Formula & System & Theory & Remark & Result \\
\hline
amorphous oxide of In and Zn in the atomic ratio 2:1 & Zn atom (bonded to 4 O; 3.69 Å from the defect) at an O vacancy holding one H (charge -1; as H on metal; the missing O was bonded to 3 In; nearest metals In at 1.8 Å, In at 2.0 Å, In at 3.0 Å, In at 3.5 Å and Zn at 3.5 Å) & r²SCAN & such values missed their lab check; a learned potential made the glass; it may ionize in a larger cell; metals trap two of the electrons, and in HSE06 such forms are almost never as stable as charge +1; includes a lasting rearrangement of the glass & QCC C_Q for Zn-67 -29.1 MHz; EFG asymmetry parameter η 0.67 \\
amorphous oxide of Ga and Zn in the atomic ratio 1:5 & Zn atom (with a share of the trapped electrons; neighbours O at 1.99, 1.99 and 2.00 Å; nearest metal Ga at 2.38 Å; 2.64 Å from the defect) at an O vacancy holding one H (charge -1; as H on metal; the missing O was bonded to 1 Ga and 3 Zn; nearest metals Ga at 1.7 Å, Zn at 1.8 Å, Zn at 2.3 Å, Zn at 2.6 Å and Zn at 3.1 Å) & r²SCAN & such values missed their lab check; a learned potential made the glass; it may ionize in a larger cell; metals trap two of the electrons, and in HSE06 such forms are almost never as stable as charge +1 & QCC C_Q for Zn-67 -9.7 MHz; EFG asymmetry parameter η 0.55 \\
amorphous oxide of Ga and Zn in the atomic ratio 2:1 & Zn atom (bonded to 4 O at 1.92 to 1.96 Å), sample 7, generated by quenching, no defect introduced & HSE06 on r2SCAN geometries & such values missed their lab check; a learned potential made the glass & QCC C_Q for Zn-67 24.9 MHz \\
amorphous In-Zn oxide (In:Zn = 1:5) & Zn atom (bonded to 4 O; 2.04 Å from the defect) at an O vacancy (charge 0; the missing O was bonded to 4 Zn; nearest metals Zn at 1.6 Å, Zn at 1.7 Å, Zn at 1.8 Å, Zn at 2.0 Å and Zn at 3.4 Å) & r²SCAN & such values missed their lab check; a learned potential made the glass & QCC C_Q for Zn-67 19.3 MHz; EFG asymmetry parameter η 0.78 \\
amorphous oxide of In and Zn in the atomic ratio 1:2 & Zn atom (bonded to 4 O; 3.81 Å from the defect) at an O vacancy (charge 0; the missing O was bonded to 1 In and 3 Zn; nearest metals Zn at 1.6 Å, In at 1.6 Å, Zn at 2.2 Å, Zn at 2.8 Å and In at 3.3 Å) & r²SCAN & such values missed their lab check; a learned potential made the glass; it may ionize in a larger cell & QCC C_Q for Zn-67 -10.8 MHz; EFG asymmetry parameter η 0.67 \\
amorphous oxide of Ga and Zn in the atomic ratio 1:2 & Zn atom (bonded to 4 O; 3.90 Å from the defect) at interstitial H (charge -1; as a hydroxyl; nearest metals Zn at 2.5 Å, Ga at 2.5 Å, Zn at 2.6 Å, Zn at 2.7 Å and Zn at 3.0 Å) & LAK on r2SCAN geometries & such values missed their lab check; a learned potential made the glass; metals trap two of the electrons, and in HSE06 such forms are almost never as stable as charge +1; includes a lasting rearrangement of the glass & QCC C_Q for Zn-67 29.5 MHz \\
amorphous In-Ga-Zn oxide (In:Ga:Zn = 4:2:3) & Zn atom (bonded to 4 O; 3.77 Å from the defect) at an O vacancy holding one H (charge -1; as H on metal; the missing O was bonded to 1 In, 1 Ga and 2 Zn; nearest metals Ga at 1.7 Å, Zn at 1.9 Å, Zn at 1.9 Å, In at 2.6 Å and Ga at 3.2 Å) & r²SCAN & such values missed their lab check; a learned potential made the glass; metals trap two of the electrons, and in HSE06 such forms are almost never as stable as charge +1 & QCC C_Q for Zn-67 -19.1 MHz; EFG asymmetry parameter η 0.24 \\
amorphous In-Zn oxide (In:Zn = 1:3) & Zn atom (bonded to 4 O; to 5 O without the defect; 3.69 Å from the defect) at interstitial H (charge -1; as H on metal; nearest metals Zn at 1.6 Å, Zn at 1.7 Å, In at 3.0 Å, Zn at 3.0 Å and In at 3.1 Å) & HSE06 on r2SCAN geometries & such values missed their lab check; a learned potential made the glass; the structure isn't a minimum in HSE06; usually not the lowest form at this charge & QCC C_Q for Zn-67 32.2 MHz \\
amorphous oxide of In and Zn in the atomic ratio 1:1 & Zn atom (bonded to 4 O; 3.54 Å from the defect) at an O vacancy holding one H (charge +1; as H on metal; the missing O was bonded to 1 In and 3 Zn; nearest metals Zn at 2.0 Å, In at 2.2 Å, Zn at 2.3 Å, In at 3.0 Å and Zn at 3.1 Å) & HSE06 on r2SCAN geometries & such values missed their lab check; a learned potential made the glass; includes a lasting rearrangement of the glass & QCC C_Q for Zn-67 -32.0 MHz \\
amorphous indium gallium zinc oxide with an atomic ratio of In:Ga:Zn = 3:1:1 & Zn atom (bonded to 4 O and 1 H; to 4 O without the defect; 1.99 Å from the defect) at an O vacancy with one H 2.2 Å away (charge -1; as H on metal; the missing O was bonded to 4 In; the metals nearest to the vacant site are In at 1.8 Å, In at 2.0 Å, In at 2.4 Å, In at 2.6 Å and In at 3.7 Å) & LAK on r2SCAN geometries & such values missed their lab check; a learned potential made the glass; it may ionize in a larger cell; metals trap two of the electrons, and in HSE06 such forms are almost never as stable as charge +1 & QCC C_Q for Zn-67 -14.4 MHz \\
amorphous Ga-Zn oxide (Ga:Zn = 1:1) & Zn atom (bonded to 4 O; 3.87 Å from the defect) at interstitial H (charge -1; as a hydroxyl; nearest metals Zn at 2.3 Å, Zn at 2.4 Å, Ga at 2.6 Å, Zn at 2.9 Å and Ga at 2.9 Å) & LAK on r2SCAN geometries & such values missed their lab check; a learned potential made the glass; metals trap two of the electrons; includes a lasting rearrangement of the glass & QCC C_Q for Zn-67 13.1 MHz \\
amorphous indium gallium zinc oxide with an atomic ratio of In:Ga:Zn = 5:1:3 & Zn atom (bonded to 4 O; 3.59 Å from the defect) at an O vacancy with one H 3.0 Å away (charge -1; as H on metal; the missing O was bonded to 1 Ga and 2 Zn; the metals nearest to the vacant site are Ga at 1.6 Å, Zn at 1.7 Å, Zn at 2.0 Å, Zn at 3.0 Å and Zn at 3.2 Å) & r²SCAN & such values missed their lab check; a learned potential made the glass; it may ionize in a larger cell; metals trap two of the electrons, and in HSE06 such forms are almost never as stable as charge +1 & QCC C_Q for Zn-67 -23.0 MHz; EFG asymmetry parameter η 0.23 \\
amorphous In-Ga-Zn oxide (In:Ga:Zn = 5:1:6) & Zn atom (bonded to 3 O; to 4 O without the defect; 1.85 Å from the defect) at an O vacancy with one H 2.7 Å away (charge -1; as H on metal; the missing O was bonded to 2 In and 2 Zn; the metals nearest to the vacant site are In at 1.7 Å, Zn at 1.9 Å, In at 2.0 Å, Zn at 2.7 Å and Ga at 3.6 Å) & r²SCAN & such values missed their lab check; a learned potential made the glass; it may ionize in a larger cell; metals trap two of the electrons, and in HSE06 such forms are almost never as stable as charge +1 & QCC C_Q for Zn-67 -19.7 MHz; EFG asymmetry parameter η 0.89 \\
amorphous In-Ga-Zn oxide (In:Ga:Zn = 1:3:6) & Zn atom (bonded to 4 O; 3.82 Å from the defect) at interstitial H (charge -1; as a hydroxyl; nearest metals Ga at 2.3 Å, Zn at 2.3 Å, Zn at 2.6 Å, Zn at 2.7 Å and Zn at 2.8 Å) & LAK on r2SCAN geometries & such values missed their lab check; a learned potential made the glass; metals trap two of the electrons, and in HSE06 such forms are almost never as stable as charge +1 & QCC C_Q for Zn-67 -19.2 MHz \\
amorphous indium gallium zinc oxide with an atomic ratio of In:Ga:Zn = 4:1:1 & Zn atom (bonded to 4 O; 3.68 Å from the defect) at an O vacancy with one H 4.0 Å away (charge -1; as H on metal; the missing O was bonded to 4 In; the metals nearest to the vacant site are In at 1.7 Å, In at 1.9 Å, In at 2.0 Å, Zn at 3.7 Å and Ga at 3.8 Å) & HSE06 on r2SCAN geometries & such values missed their lab check; a learned potential made the glass; metals trap two of the electrons, and in HSE06 such forms are almost never as stable as charge +1 & QCC C_Q for Zn-67 -27.0 MHz \\
amorphous In-Ga-Zn oxide (In:Ga:Zn = 1:1:2) & Zn atom (bonded to 4 O; 2.52 Å from the defect) at an O vacancy holding two H (charge +2; as one H on metal and a hydroxyl; the missing O was bonded to 2 In and 2 Zn; nearest metals Zn at 1.9 Å, In at 2.2 Å, In at 2.5 Å, Zn at 2.6 Å and Ga at 3.3 Å) & LAK on r2SCAN geometries & such values missed their lab check; a learned potential made the glass & QCC C_Q for Zn-67 19.4 MHz \\